## fluorinated monoclinic HfO₂(-111) surface (18.3 F/nm²), surface F atom (bonded to Hf; 0.5 Å below the adsorbate-free surface's top heavy atom) beside intact adsorbed PH3, adsorbed at a surface density of 0.76 × 10¹⁴ per cm²
r²SCAN+rVV10 results
remark: the surface is metastable, as it has a lower form; a bond of the surface opens
d_F-Hf: 1.91 angstrom